When a surface Mo atom (bonded to O and 10 Mo, and to N of the adsorbate; 1.1 Å below the adsorbate-free surface's top heavy atom; one of 2 alike) beside intact adsorbed NH2 on Mo(110) surface with a 1/2 ML (2×1) oxygen overlayer in threefold sites (adsorbate coverage of 0.89 per nm²) is calculated with r2SCAN ΔSCF on r2SCAN+rVV10 geometries, the Fermi-referenced Mo 3d5/2 XPS binding energy calibrated to a single measured peak is 228.14 eV, the Mo 3d5/2 relative binding energy (substrate line set to zero) is 0.25 eV, the Mo 3d5/2 CLS in the initial-state approximation, relative to the substrate peak is 0.35 eV and the final-state (screening) contribution to the Mo 3d5/2 binding energy shift from the substrate line is -0.10 eV.